We ran DFT-r2SCAN on Sc2Re3Os (P63/mmc, no. 194) and found that its bulk modulus is 242 GPa. When NaLa(O2)2 (P-1) is calculated with DFT-r2SCAN, the bulk modulus is 82 GPa. We ran DFT-r2SCAN on Co3Ni2Cu (P4/mmm, no. 123) and found that its bulk modulus is 207 GPa. When Ge2Si (P42/ncm, no. 138) is calculated with r²SCAN+rVV10, the bulk modulus is 77 GPa.